crystal, symmetry, system, method, remark, defect formation enthalpy ΔHf [eV]
SnSiGe2, "R3m, No. 160", "neutral Sn on the Si site (site 2 of 2), 32-atom cell, chemical potentials of the pure elements", PET-OMat-S (machine-learned potential), -, -0.09
ZrPtSi2, "Pmc2_1, No. 26", "neutral vacancy on the Si sublattice (next to 2 Pt, 4 Si and 4 Zr), 32-atom cell, chemical potentials of the pure elements", PET-OMat-S (machine-learned potential), doubtful: it relaxed to a cell whose proportions differ from the given one's by over 8%, 2.16
AlGa3Sb4, "P-43m, No. 215", "neutral interstitial Li atom, 32-atom cell, chemical potentials of the pure elements", PBE, doubtful, -0.05
yttrium nickel borocarbide, "I4/mmm, No. 139", "neutral vacancy on the Y sublattice, 30-atom cell, chemical potentials of the pure elements", PBE, -, 4.36
MgCdZn2S4, Amm2, "neutral Cd vacancy, 32-atom cell, from the pure elements", LAK, doubtful: it includes the strain energy of another functional's geometry, 4.37
Sn4S5Se3, "R3m, No. 160", "neutral Se on the S site (site 1 of 3), 24-atom cell, chemical potentials of the pure elements", PBEsol, -, 0.16
Si2GeSn, "P3m1, No. 156", "neutral Sn on the Si site (next to 3 Ge and 1 Si), 32-atom cell, chemical potentials of the pure elements", PBE, doubtful: it includes the strain energy of another functional's geometry, 0.31
MoSeTe, P63mc, "neutral Se interstitial, 24-atom cell, from the pure elements", LDA, doubtful: it includes the strain energy of another functional's geometry, 2.94
WMo3Se8, "P-6m2, No. 187", "neutral Se self-interstitial, 36-atom cell, chemical potentials of the pure elements", r2SCAN+D3(BJ), -, 2.22
Ru4GeSi3, "R3, No. 146", "neutral Ge on the Si site, 32-atom cell, chemical potentials of the pure elements", PBEsol, -, 0.83
niobium diphosphide, "C2/m, No. 12", "neutral interstitial B atom, P-rich case, periodic cell with 36 atoms", SevenNet-l3i5 (machine-learned potential), -, 0.84
TiTaRu2, P4/mmm, "neutral Ta vacancy, 32-atom cell, from the pure elements", PBEsol, -, 1.30
HfSn3O8, "Cmmm, No. 65", "neutral Hf on the Sn site (site 1 of 2), 24-atom cell, chemical potentials of the pure elements", PET-MAD-S 1.6 (machine-learned potential), -, -5.58
In6P5As, "C222, No. 21", "neutral P self-interstitial, 24-atom cell, chemical potentials of the pure elements", r2SCAN, -, 2.92
In4PAsSb2, "R3m, No. 160", "neutral P on the As site, 32-atom cell, chemical potentials of the pure elements", PBEsol, -, 0.11
Lu2AlGaB8, "Amm2, No. 38", "neutral Ga on the Lu site, 24-atom cell, chemical potentials of the pure elements", r2SCAN+SOC, doubtful: it includes the strain energy of another functional's geometry, 5.21